Within r²SCAN+rVV10, CsICl4 [C2/c] is found to have a magnitude of e²qQ/h at the I site of 2912 MHz and an I NQR frequency ν_NQR (highest line) of 874 MHz.

Rb₃Na₂CuF₉ (rubidium sodium copper fluoride) [P3̄m1] was studied in DFT-r2SCAN, where its magnitude of e²qQ/h at the Cu site equals 0.392 MHz and its Cu NQR frequency ν_NQR (highest line) equals 0.196 MHz.

Within DFT-r2SCAN, KNaNb₂O₆ (potassium sodium niobate) [Pm] is found to have a magnitude of e²qQ/h at the Na site of 0.454 MHz and a Na NQR frequency ν_NQR (highest line) of 0.227 MHz.

Within DFT-r2SCAN, TaMnSi [Pnma] is found to have a magnitude of e²qQ/h at the Mn site of 11.6 MHz, a Mn NQR frequency ν_NQR (highest line) of 3.30 MHz, a main component V_zz of the EFG tensor at Si of 0.60 ×10²¹ V/m² and an EFG asymmetry (Si) of 0.41.

Ni₄ZnB (nickel zinc boride) [Immm] was studied in DFT-r2SCAN, where its magnitude of e²qQ/h at the B site equals 0.428 MHz and its B NQR frequency ν_NQR (highest line) equals 0.216 MHz.

Within DFT-r2SCAN, V₂MgTe₂O₁₀ [P1̄] is found to have a magnitude of e²qQ/h at the V site of 6.25 MHz, a V NQR frequency ν_NQR (highest line) of 1.29 MHz, a main component V_zz of the EFG tensor at Te of -47.8 ×10²¹ V/m² and an EFG asymmetry (Te) of 0.31.

Within DFT-r2SCAN, intermetallic Sc₂ZrAu₃ [P2/m] is found to have a magnitude of e²qQ/h at the Zr site of 12.9 MHz and a Zr NQR frequency ν_NQR (highest line) of 3.77 MHz.

Within DFT-r2SCAN, Rb₂BaCr₂O₈ (rubidium barium chromium oxide) [R3̄m] is found to have a magnitude of e²qQ/h at the Ba site of 106 MHz, a Ba NQR frequency ν_NQR (highest line) of 53.1 MHz, a main component V_zz of the EFG tensor at Cr of 0.42 ×10²¹ V/m², an EFG asymmetry (Cr) of 0.00, a magnitude of e²qQ/h at the Cr site of 1.52 MHz and a Cr NQR frequency ν_NQR (highest line) of 0.759 MHz.

intermetallic ScZr₂Pd₂ [P4/mbm] was studied in DFT-r2SCAN, where its magnitude of e²qQ/h at the Zr site equals 14.5 MHz, its Zr NQR frequency ν_NQR (highest line) equals 4.21 MHz, its main component V_zz of the EFG tensor at Pd equals 12.5 ×10²¹ V/m², its EFG asymmetry (Pd) equals 0.06, its magnitude of e²qQ/h at the Pd site equals 199 MHz and its Pd NQR frequency ν_NQR (highest line) equals 59.8 MHz.

Within r²SCAN+rVV10, Rb2BaSnSe4 [I-42m] is found to have a magnitude of e²qQ/h at the Ba site of 79.6 MHz, a Ba NQR frequency ν_NQR (highest line) of 39.8 MHz, a main component V_zz of the EFG tensor at Sn of -0.55 ×10²¹ V/m², an EFG asymmetry (Sn) of 0.00, a main component V_zz of the EFG tensor at Se of 34.5 ×10²¹ V/m² and an EFG asymmetry (Se) of 0.12.

Ag2CuAlTe4 [I-4] was studied in r²SCAN+rVV10, where its magnitude of e²qQ/h at the Al site equals 0.316 MHz, its Al NQR frequency ν_NQR (highest line) equals 0.095 MHz, its main component V_zz of the EFG tensor at Te equals 7.69 ×10²¹ V/m² and its EFG asymmetry (Te) equals 0.10.

LiBaGe₂ (lithium barium germanide) [Pnma] was studied in DFT-r2SCAN, where its magnitude of e²qQ/h at the Ba site equals 22.8 MHz and its Ba NQR frequency ν_NQR (highest line) equals 11.6 MHz.

Within DFT-r2SCAN, Ba2Pt3NbO12 [C2] is found to have a magnitude of e²qQ/h at the Nb site of 30.0 MHz and a Nb NQR frequency ν_NQR (highest line) of 4.78 MHz.

Na₂ZnC₂O₆ [R3̄] was studied in DFT-r2SCAN, where its magnitude of e²qQ/h at the O site equals 7.96 MHz and its O NQR frequency ν_NQR (highest line) equals 2.11 MHz.

NaCoF₃ (sodium cobalt fluoride) [Pnma] was studied in r²SCAN+U, where its magnitude of e²qQ/h at the Co site equals 96.9 MHz and its Co NQR frequency ν_NQR (highest line) equals 20.5 MHz.

Within r²SCAN+U, K₂MgCrF₆ (potassium magnesium chromium fluoride) [I4/mmm] is found to have a magnitude of e²qQ/h at the Mg site of 4.90 MHz, a Mg NQR frequency ν_NQR (highest line) of 1.47 MHz, a main component V_zz of the EFG tensor at Cr of -6.38 ×10²¹ V/m², an EFG asymmetry (Cr) of 0.00, a magnitude of e²qQ/h at the Cr site of 23.1 MHz and a Cr NQR frequency ν_NQR (highest line) of 11.6 MHz.

Ba2ScPuS6 [P21/c] was studied in r²SCAN+rVV10, where its magnitude of e²qQ/h at the Sc site equals 1.88 MHz and its Sc NQR frequency ν_NQR (highest line) equals 0.402 MHz.

intermetallic NbPdZn₂ [P4/mmm] was studied in DFT-r2SCAN, where its magnitude of e²qQ/h at the Pd site equals 30.8 MHz, its Pd NQR frequency ν_NQR (highest line) equals 9.24 MHz, its main component V_zz of the EFG tensor at Zn equals -2.28 ×10²¹ V/m², its EFG asymmetry (Zn) equals 0.00, its magnitude of e²qQ/h at the Zn site equals 6.72 MHz and its Zn NQR frequency ν_NQR (highest line) equals 2.02 MHz.

Within r²SCAN+U, Ba₂ThPuO₆ (barium thorium plutonium oxide) [C2/m] is found to have a magnitude of e²qQ/h at the Th site of 994 MHz and a Th NQR frequency ν_NQR (highest line) of 294 MHz.

Within DFT-r2SCAN, intermetallic La₂NiPd₄Ga₃ [P4̄m2] is found to have a magnitude of e²qQ/h at the Ni site of 3.13 MHz and a Ni NQR frequency ν_NQR (highest line) of 1.57 MHz.

CeCs₂Ge₂O₆ [R3̄m] was studied in r²SCAN+U, where its magnitude of e²qQ/h at the O site equals 5.25 MHz and its O NQR frequency ν_NQR (highest line) equals 1.57 MHz.

Within r²SCAN+rVV10, Cs₂KYAs₂ (cesium potassium yttrium arsenide) [Ibam] is found to have a magnitude of e²qQ/h at the K site of 4.40 MHz, a K NQR frequency ν_NQR (highest line) of 2.26 MHz, a main component V_zz of the EFG tensor at Y of -6.17 ×10²¹ V/m², an EFG asymmetry (Y) of 0.14, a main component V_zz of the EFG tensor at As of 5.41 ×10²¹ V/m² and an EFG asymmetry (As) of 0.02.

Within r²SCAN+rVV10, CoVSe₃ (cobalt vanadium selenide) [Ama2] is found to have a magnitude of e²qQ/h at the V site of 6.03 MHz and a V NQR frequency ν_NQR (highest line) of 1.29 MHz.

Within DFT-r2SCAN, SrRu₂Ge₃ (strontium ruthenium germanide) [Cmcm] is found to have a magnitude of e²qQ/h at the Ru site of 55.6 MHz and a Ru NQR frequency ν_NQR (highest line) of 15.3 MHz.

Within DFT-r2SCAN, intermetallic ScTiCo [P6̄2m] is found to have a magnitude of e²qQ/h at the Ti site of 7.35 MHz and a Ti NQR frequency ν_NQR (highest line) of 1.51 MHz.

YCu₂AlGe (yttrium copper aluminum germanide) [I4mm] was studied in DFT-r2SCAN, where its magnitude of e²qQ/h at the Ge site equals 18.2 MHz and its Ge NQR frequency ν_NQR (highest line) equals 3.03 MHz.

Within DFT-r2SCAN, MnNiP (manganese nickel phosphide) [P6̄2m] is found to have a magnitude of e²qQ/h at the Ni site of 5.13 MHz and a Ni NQR frequency ν_NQR (highest line) of 2.57 MHz.

CaAl₂Ge₂ (calcium aluminum germanide) [P6₃/mmc] was studied in DFT-r2SCAN, where its magnitude of e²qQ/h at the Al site equals 0.493 MHz, its Al NQR frequency ν_NQR (highest line) equals 0.148 MHz, its main component V_zz of the EFG tensor at Ge equals 1.53 ×10²¹ V/m², its EFG asymmetry (Ge) equals 0.00, its magnitude of e²qQ/h at the Ge site equals 7.26 MHz and its Ge NQR frequency ν_NQR (highest line) equals 1.21 MHz.

Within DFT-r2SCAN, Na₂S₂O₆ (sodium dithionate) [P3̄1m] is found to have a magnitude of e²qQ/h at the S site of 1.78 MHz, a S NQR frequency ν_NQR (highest line) of 0.892 MHz, a main component V_zz of the EFG tensor at O of 12.7 ×10²¹ V/m², an EFG asymmetry (O) of 0.23, a magnitude of e²qQ/h at the O site of 7.85 MHz and an O NQR frequency ν_NQR (highest line) of 2.33 MHz.

Within r²SCAN+rVV10, NaBiCd2Cl8 [P2/m] is found to have a magnitude of e²qQ/h at the Bi site of 150 MHz, a Bi NQR frequency ν_NQR (highest line) of 24.9 MHz, a main component V_zz of the EFG tensor at Cd of -1.94 ×10²¹ V/m² and an EFG asymmetry (Cd) of 0.25.

Sc3Sb2O2 [C2/m] was studied in DFT-r2SCAN, where its magnitude of e²qQ/h at the O site equals 0.624 MHz and its O NQR frequency ν_NQR (highest line) equals 0.174 MHz.

Within DFT-r2SCAN, intermetallic CaScMg₂ [P4/mmm] is found to have a magnitude of e²qQ/h at the Sc site of 10.9 MHz, a Sc NQR frequency ν_NQR (highest line) of 2.34 MHz and a main component V_zz of the EFG tensor at Mg of 0.03 ×10²¹ V/m².